First-principles data

Compound, Space group, System, measured, Theory, Remark, Result
FeNbGe, Pnma, "(010) facet, 3.8 Å slab", -, DFT-HSE06, doubtful: it includes the strain energy of another functional's geometry, surface energy γ 2.31 J m⁻²
GaIrZr4, P4/mcc, -, -, r2SCAN+SOC, -, density of states N(E) averaged over approximately EF ± 0.4 eV 1.105 states/eV per atom
AlCoNb, Amm2, "neutral Nb monovacancy (next to 7 Al, 5 Co and 4 Nb), 36 atoms per supercell, pure elements as reference", -, DFT-r2SCAN, -, E_form 3.48 eV
Zn2SeTe, P3m1, "S-for-Te substitution (site 3 of 4), substitution level 1/12", "undoped ZnSe0.5Te0.5 (alloy, F-43m): band gap 2.3 eV", DFT-HSE06, -, calculated width of the largest electronic gap close to EF 1.476 eV; calculated ε(lowest unoccupied) − ε(highest occupied) 1.476 eV
BiGa4In, P6/mmm, -, -, DFT-PBEsol, doubtful, density of states N(E) averaged over approximately EF ± 0.2 eV 0.343 states/eV per atom
AlScN2, P-4m2, -, -, optB86b-vdW, -, elastic Debye temperature θD 604.5 K
BiTeSe4, P-1, -, -, r2SCAN+D3(BJ), -, enthalpy of formation -0.09 eV per atom
MgHgZn2S4, R3m, "(11-20) surface, 9.8 Å film", -, HSEsol, doubtful: it includes the strain energy of another functional's geometry, surface energy γ 0.41 J m⁻²
AgZr2Sc6, P-62m, "(10-10) facet, 21.8 Å slab", -, DFT-HSE06, -, vacuum work function 3.60 eV
HfSi2C3, P3m1, -, -, DFT-PBEsol, -, enthalpy of formation -0.11 eV per atom
hexagonal GaInO3, P63/mmc, -, "GaInO3 (β-Ga2O3 type, C2/m): band gap 3.3 eV (approximate)", evGW@r2SCAN, -, calculated width of the largest electronic gap close to EF 3.812 eV; calculated ε(lowest unoccupied) − ε(highest occupied) 3.812 eV
Cu2AgPS4, Pmn21, -, -, DFT (LDA), doubtful: it includes the strain energy of another functional's geometry, enthalpy of formation -0.32 eV per atom
ZnRuHf2, P4/mmm, "(110) facet, 11.4 Å slab", -, DFT-HSE06, -, vacuum work function 4.35 eV
Al6Cu6Ca, C2/m, "neutral Al monovacancy (site 2 of 3), calculated in a cell of 26 atoms", -, HSEsol, -, density of states N(E) averaged over approximately EF ± 0.4 eV 0.282 states/eV per atom
clinopyroxene FeCaGe2O6, -, -, -, DFT-r2SCAN, -, enthalpy of formation -2.10 eV per atom
ZrHf4C5, I4/mmm, "(110) facet, 9.2 Å slab", -, r2SCAN+SOC, doubtful: it includes the strain energy of another functional's geometry, surface energy γ 1.86 J m⁻²